First-principles data

Task: estimate the crystal optics for second-harmonic generation (r2SCAN's bands, shifted to HSE06's gap) result for Ag2Ga2TeSe3 in C2 (wavelength: 10600).
Answer: Poynting-vector walk-off ρ (optimal PM direction, λ = 10600 nm) 0.3 deg, double refraction for 10600 nm light 0.036 and shortest phase-matching SHG output wavelength 1704 nm